Computed values

Hf0.35Zr0.29Al0.2Si0.16O0.95N0.633 glass by r2SCAN+rVV10 (remark: a learned potential made the glass) => material density 6.457 g/cm^3, elastic modulus (E) 152 GPa, mean cationic coordination number ⟨CN⟩ 5.40, mean bond distance 2.043 angstrom, energy of formation -2.65 eV/atom
62.5ZnO·33.3SnO2·4.2Al2O3 glass by DFT (r2SCAN) (remark: a learned potential made the glass) => static dielectric constant ε0 12.2
66.7SiO2·28Ta2O5·5.3Al2O3 glass by hybrid DFT (HSE06) (remark: a learned potential made the glass) => computed bandgap with tail states 5.10 eV
amorphous Al51Si49 oxynitride with 32% N by r2SCAN with HSE06's shift (remark: a learned potential made the glass) => computed Tauc optical gap 5.33 eV, n at 633 nm 1.767
15.6Ta2O5·84.4TeO2 glass by DFT (r2SCAN) (remark: a learned potential made the glass) => static dielectric constant ε0 24.0
amorphous Zr37Hf27Ti19La17 oxide by r2SCAN+rVV10 (remark: a learned potential made the glass) => material density 6.454 g/cm^3, elastic modulus (E) 126 GPa, mean cationic coordination number ⟨CN⟩ 6.54, mean bond distance 2.169 angstrom, energy of formation -3.65 eV/atom
73Ta2O5·27Y2O3 glass by r2SCAN with HSE06's shift (remark: a learned potential made the glass) => computed Tauc optical gap 4.86 eV, n at 633 nm 2.066
Ge35As26S39 glass by r2SCAN with HSE06's shift (remark: a learned potential made the glass) => n at 1550 nm 3.221
62SnO2·38ZnO glass by DFT (r2SCAN) (remark: a learned potential made the glass) => static dielectric constant ε0 15.5
43.7Al2O3·41.3HfO2·15.1La2O3 glass by r2SCAN+rVV10 (remark: a learned potential made the glass) => material density 5.693 g/cm^3, elastic modulus (E) 121 GPa, mean cationic coordination number ⟨CN⟩ 5.44, mean bond distance 2.071 angstrom, energy of formation -3.48 eV/atom
90HfO2·10MgO glass by r2SCAN with HSE06's shift (remark: a learned potential made the glass) => computed Tauc optical gap 5.42 eV, n at 633 nm 2.082
61SiO2·34GeO2·5ZnO glass by DFT (r2SCAN) (remark: a learned potential made the glass) => static dielectric constant ε0 4.73